First-principles data

Within LAK on r2SCAN geometries, an O atom (neighbours Ga at 1.79 Å (which has 3 O), Zn at 1.93 Å (5 O), Zn at 2.06 Å (6 O); 2.81 Å from the defect) at an O vacancy (charge +1; the missing O was bonded to 1 In, 1 Ga and 2 Zn; nearest metals Ga at 1.9 Å, Zn at 2.2 Å, Zn at 2.3 Å, In at 2.4 Å and Zn at 3.3 Å) in glassy InGaZnO<sub>4</sub> (remark: not checked against measurements; a learned potential made the glass; it may ionize in a larger cell; this form is never the stable one in HSE06) is found to have a ¹⁷O Fermi contact term of -42.2 MHz, a ¹⁷O HFC tensor principal value of least magnitude of -33.0 MHz, a ¹⁷O hyperfine tensor eigenvalue of second-largest magnitude of -33.3 MHz and a largest-magnitude principal component of the oxygen-17 hyperfine interaction of -60.3 MHz.

TiO<sub>2</sub> in the rutile structure with P on 1 of the Ti sites and N on 1 of the O sites in 8 formula units (most stable arrangement identified, P1 cell fully relaxed at 0 GPa) was studied in r2SCAN+rVV10 (remark: not checked against measurements), where its mean distance between phosphorus and its coordinating neighbours equals 1.575 Å, its shortest nearest-neighbour bond length at P sites equals 1.551 Å, its effective coordination number of P equals 3.9, its maximum displacement of phosphorus atoms from their ideal sites equals 0.68 Å, its mean distance between titanium and its coordinating neighbours equals 1.941 Å and its shortest nearest-neighbour bond length at Ti sites equals 1.779 Å.

An N atom (in C10H24MoN3; bonded to 2 C and Mo) of the adsorbed product of the step O-H* + Mo(NtBu)2(NMe2)2 → O-Mo(NtBu)2(NMe2)* + HNMe2 on (101) surface of α-cristobalite SiO<sub>2</sub> with a single-silanol density of 4.9 nm⁻² (0.61 nm⁻² coverage) was studied in r2SCAN on r2SCAN+rVV10 geometries (remark: the product may have lower forms), where its N Bader charge (ground state) equals -1.21 e, its final-state Bader charge of N, including the core-hole charge equals -1.16 e and its gain in QTAIM electron population of the adsorbate due to the core hole (exaggerates the charge transfer) equals 0.13.

Within HSE06 on r2SCAN geometries, an O atom (bonded to 3 In and 1 Ga; 3.86 Å from the defect) at an O vacancy (charge 0; the missing O was bonded to 2 In and 1 Ga; nearest metals In at 1.5 Å, In at 1.8 Å, Ga at 1.9 Å, Ga at 3.5 Å and In at 3.6 Å) in amorphous indium-gallium oxide (2:1 In:Ga) (remark: such values missed their lab check; a learned potential made the glass) is found to have a ¹⁷O C_Q of 3.09 MHz.

adsorbed CH<sub>3</sub>CHCH<sub>2</sub> on the Si termination of C49-TiSi<sub>2</sub>(021) (indexed with a < c < b) was studied in rev-vdW-DF2 (remark: this method missed its lab check), where its chemisorption or physisorption energy (negative if bound) equals -1.12 eV and its reaction energy of formation from gaseous CH<sub>4</sub> and gaseous H<sub>2</sub> equals 1.71 eV.

the gas-phase reaction Ti(NMe2)3(OEt) → Ti(NMe2)3(OH) + C2H4 was studied in PBE0-D3(BJ) (remark: not checked against measurements), where its one-step activation enthalpy at 298 K equals 267.8 kJ/mol and its ΔS^‡ for one step at 298 K, 1 bar equals -2 J/(mol K).

an extra Ir atom in hydrogenated amorphous silicon nitride (SiN:H) with 20% H (mean over cells' lowest sites) was studied in DFT (r2SCAN) (remark: not checked against measurements; the glass is a bond-switching model; charge or spin leaves the guest in some cells; inside a band), where its (2+/3+) CTL above the VBM equals -0.09 eV and its (+/2+) CTL above the VBM equals -0.07 eV.

the addition reaction MoOCl<sub>3</sub> + SiH<sub>4</sub> → MoH(SiH<sub>3</sub>O)Cl<sub>3</sub> in the gas phase was studied in PBE0-D3(BJ)//ωB97X-D3(BJ) (remark: not checked against measurements), where its enthalpic barrier at 298 K from infinitely separated reactants along the doublet reaction path equals 58.1 kJ/mol.

the gas-phase reaction Ta(NtBu)(NEtMe)3 + H2 → Ta(NtBu)H(NEtMe)2 + HNEtMe was studied in PBE0-D3(BJ) (remark: not checked against measurements), where its ΔH<sub>rxn</sub> at 298 K equals 76.8 kJ/mol and its molar reaction entropy Δ_rS_m at 298 K and 1 bar equals 76 J/(mol K).

Within DFT-PBEsol, interstitial O in a stack of orthorhombic Hf0.5Zr0.5O2 between TiN(111) electrodes with 5.6 more O per nm² (d = 1.5 Å from the electrode's outermost plane, interface 2, 6.3×10¹³ cm^-2) (remark: one site in one model; the defect moves or rebonds away from this site; the oxide holds a little charge at the Fermi level; only its sign was checked against measurements) is found to have a ΔΦ<sub>B</sub>,n (> 0 when the effective work function increases) of 0.23 eV.

Within hybrid DFT (HSE06), amorphous In-Ga-O (In:Ga = 1:2) containing one interstitial O<sub>2</sub> molecule (site beside a cavity, triplet O<sub>2</sub> when q = 0, no metal–O bond at either end) (remark: a learned potential made the glass; not checked against measurements, and a related check on crystals missed; one site in one model) is found to have a (2-/0) CTL below the CBM of 0.95 eV, a (-/0) CTL below the CBM of 1.12 eV and a (2-/-) CTL below the CBM of 0.78 eV.

The etch step (*Si)(*SiH)2SiH + H2O(g) → (*Si)(*SiH)2Si(OH) + H2(g) (H2O replacing H) on Si(110) with a monolayer of H (one on each outermost Si atom) (simulation cell of 1.25 nm²) was studied in HSE06-D3(BJ)//r2SCAN+rVV10 with a CCSD(T) cluster correction (remark: r2SCAN+rVV10 missed its lab check on barriers), where its forward barrier from the adsorbed state equals 1.81 eV, its barrier height relative to the separated reactants equals 1.70 eV, its reverse activation energy relative to the adsorbed products equals 2.28 eV and its effective barrier (largest energy rise from an earlier to a later state along the pathway, including desorption) equals 1.81 eV.

Within DFT (r2SCAN), Ag diffusion by exchange with a vacancy in RuAl (Pm-3m, No. 221) (at an Al lattice site with a paired Al vacancy, rich limits bounded by the pure elements or by spontaneously forming vacancies, no competing compounds included) (remark: this method missed its lab check; a structure wasn't relaxed in its final electronic state; a lower, disordered structure isn't counted; an upper bound; the vacancy wasn't relaxed in its final electronic state; diffusion in real samples may be far faster) is found to have a Ru-rich activation energy for diffusion via equilibrium vacancies of 5.30 eV and an Al-rich activation energy for diffusion via equilibrium vacancies of 6.73 eV.

tetragonal (P42/nmc) Hf<sub>0.5</sub>Zr<sub>0.5</sub>O<sub>2</sub> co-doped with 6.25 at.% La and 6.25 at.% Ta (cation basis) (lattice-matched to the polar phase's (001) plane under -2% biaxial strain, own minimum-energy orientation, cation disorder from a single Hf<sub>14</sub>Zr<sub>14</sub>La<sub>2</sub>Ta<sub>2</sub>O<sub>64</sub> SQS) was studied in r2SCAN+rVV10, where its effective coordination number of La equals 7.8, its average bond length l<sub>av</sub> of La equals 2.407 Å, its effective coordination number of Hf equals 6.5, its average bond length l<sub>av</sub> of Hf equals 2.127 Å, its effective coordination number of Zr equals 6.7 and its average bond length l<sub>av</sub> of Zr equals 2.147 Å.

Si on Mo's site in 2H-MoTe2 (P63/mmc) (in the growth that favours it most, with chemical potentials relative to the elements of -0.29 eV for Si and -0.92 eV for Mo) was studied in r2SCAN+rVV10 with HSE06 band edges (remark: not checked against measurements), where its formation energy at the VBM for charge state +1 equals 1.88 eV, its formation energy at the VBM for charge state 0 equals 2.21 eV, its formation energy at the VBM for charge state -1 equals 2.88 eV, its formation energy at the VBM for charge state -2 equals 3.96 eV and its defect formation enthalpy with the Fermi energy at midgap equals 2.21 eV.

Within RPBE, Hf<sub>W</sub> in body-centered cubic W (remark: the same calculation in PBEsol missed its lab check) is found to have a V<sub>rel</sub> of 3.9 Å^3, a rate of change of formation energy with (110) in-plane biaxial tensile strain of -84 meV/% and a ∂E<sub>form</sub>/∂ε for [100] uniaxial loading with free lateral relaxation, tensile strain positive of -32 meV/%.

Within ωB97X-D3(BJ), the transition state of the gas-phase reaction Hf(MeCp)2(CH3)2 + HOSiH2OSiH2OH → Hf(OSiH2OSiH2OH)(MeCp)2(CH3) + CH4 (singlet path; second reactant: a molecular model of a pair of neighbouring silanols; surface modeled: silica) is found to have a H-C distance (forming bond) of 1.57 Å and a MBO of the forming H–C bond of 0.27.

Experiment gives LuSi (Cmcm) a = 4.15, c = 3.75 Å (on the paper's own axes). Within DFT-PBEsol, LuSi (Cmcm, No. 63) is found to have a lattice constant a of 4.096 Å, a b lattice parameter of 10.1574 Å and a unit-cell edge length c of 3.7213 Å.

Within DFT-PBEsol, In-substituted wurtzite GaN (8.33% cation-site substitution) ((0001) film, ε<sub>xx</sub> = ε<sub>yy</sub> = -3%, single SQS cell (Ga<sub>44</sub>In<sub>4</sub>N<sub>48</sub>), single ferroelectric domain) (remark: the same calculation in r2SCAN+rVV10 missed its lab check) is found to have a piezoelectric strain coefficient d<sub>33</sub>,f of a clamped thin film, normal to the film plane of 1.13 pm/V.

An O atom (bonded to 2 Ge at 1.77 Å with an angle of 125°; 5.0 Å into the amorphous GeO2 from the interface) in a stack of GeO2 on Ge(001) was studied in r2SCAN ΔSCF on HSE06 geometries (remark: atoms' shifts narrowly missed their lab check; one small model of the interface), where its O 1s binding energy shift relative to the average inside the amorphous GeO<sub>2</sub> equals -0.02 eV.

the gas-phase dissociative ionization e⁻ + InH2(NEtMe) → InH(NEtMe)⁺ + H + 2 e⁻ was studied in CCSD(T)//ωB97X-D3(BJ) (remark: not checked against measurements), where its thermochemical reaction threshold ΔE(0 K) equals 9.29 eV.

Within CCSD(T)//ωB97X-D3(BJ), the gas-phase dissociative ionization e⁻ + Ni(CO)3 → Ni(CO)2 + CO⁺ + 2 e⁻ (remark: not checked against measurements) is found to have a thermochemical reaction threshold ΔE(0 K) of 15.44 eV.

gaseous Ta(OMe)4⁺ (singlet, cation of: tetramethoxotantalum) was studied in ωB97X-D3(BJ), where its Ta–O distance (center to ligand) equals 1.831 Å, its smallest O–Ta–O bond angle equals 109 deg and its largest oxygen–tantalum–oxygen bond angle equals 110 deg.

electron-impact ion-pair formation from gas-phase GeHBr<sub>2</sub> giving GeBr<sub>2</sub>⁺ and H⁻ was studied in CCSD(T)//ωB97X-D3(BJ) (remark: not checked against measurements), where its thermochemical reaction threshold ΔE(0 K) equals 10.30 eV.